Y3Pt2Si2 [Cmcm] was studied in r2SCAN, where its real part of the dielectric function at 633 nm equals 2.6 and its dielectric loss factor ε″ at 633 nm wavelength equals 19.
Within r2SCAN, Ta2MoRh [P4/mmm] is found to have a reflectance dip wavelength of 630 nm and a reflectivity at the dip wavelength of 58 %.